{"formula": "monoclinic CuAlS2", "sg": "P2_1", "xc": "HSE06", "formation energy [eV per atom]": -0.95}